1. In3AsTe3(20-1) slab [No. 8]: r2SCAN+rVV10 surface energy σ 0.49 J/m2
2. In2RuLi(100) slab [No. 225]: r2SCAN (remark: perhaps lowered by a distortion) surface energy σ 1.27 J/m2
3. CdAg2GeTe4(110) slab [No. 82]: r2SCAN surface energy σ 0.38 J/m2
4. Bi4ZnLa2(112) slab [No. 115]: r2SCAN+rVV10 surface energy σ 0.81 J/m2
5. beta-NaFeO2-type ZnGeN2(120) slab: r2SCAN+rVV10 surface energy σ 2.08 J/m2
6. Pt2Nb(015) slab [No. 71]: r2SCAN surface energy σ 2.42 J/m2
7. Mg7ZnSb8F40 [P1], (010) surface: r2SCAN surface energy σ 0.32 J/m2
8. Ga7Ag8SbO16(120) slab [No. 1]: r2SCAN surface energy σ 0.80 J/m2